formula; space group; functional; Se 4p electron count per atom (filled states); barycentre of the filled part of the Se 4p band referenced to the valence band edge Ev [eV]
SeTeW; P-6m2, hexagonal; r2SCAN+rVV10; 4.3; -4.02